First-principles data

| Compound | Space group | Case | Method | Remark | E_form [eV atom⁻¹] | experiment |
|---|---|---|---|---|---|---|
| HfTiN2F2 | P-4m2, tetragonal | - | GGA-PBEsol | - | -2.13 | - |
| Zn2HgS3 | P3m1, trigonal | - | MACE-MPA-0 (machine-learned potential) | - | -0.56 | - |
| AgAlW2O8 | C2/c | - | GGA-PBE | doubtful: it includes the strain energy of another functional's geometry | -2.06 | - |
| ScInAl2O6 | R32, rhombohedral | R32 configuration, 0% heteroatomic pairs | GGA-PBEsol | - | -2.82 | - |
| PbSrZr2O6 | Amm2, orthorhombic | - | GGA-PBE | - | -2.89 | - |
| Co2NiCu | Cm, monoclinic | - | GGA-PBE | doubtful: it includes the strain energy of another functional's geometry | 0.17 | - |
| TaW7 | Cmmm, orthorhombic | - | optB88-vdW | doubtful: it includes the strain energy of another functional's geometry | -0.03 | - |
| Co3Ni4Ge4 | P3m1 | - | GGA-PBEsol | - | -0.26 | - |
| Ba2PbHf3O9 | P4/mmm | - | LDA | doubtful: it includes the strain energy of another functional's geometry | -3.45 | - |
| ZnMnF4 | P4/mmm | - | r²SCAN+rVV10 | doubtful: it includes the strain energy of another functional's geometry | -2.68 | - |
| rutile vanadium dioxide | P4_2/mnm, tetragonal | - | GGA-PBE | - | -2.37 | formation enthalpy = -713 kJ/mol (tetragonal) |
| Hf2SSe3 | P-3m1, trigonal | P-3m1 configuration, 12% heteroatomic pairs | LDA | doubtful: it includes the strain energy of another functional's geometry | -1.48 | - |
| PbBi2Te4 | I-4m2, tetragonal | - | LDA | - | -0.13 | PbBi2Te4 (R-3m): formation enthalpy = -168.5 kJ/mol (298 K) |
| Pt2RuNiSi4 | Pm, monoclinic | - | r²SCAN | doubtful: it includes the strain energy of another functional's geometry | -0.63 | - |
| Al6SbAs5 | P3m1, trigonal | - | LDA | - | -0.39 | - |
| MgCd3Zn2O6 | P3m1, trigonal | - | GGA-PBE | - | -1.37 | - |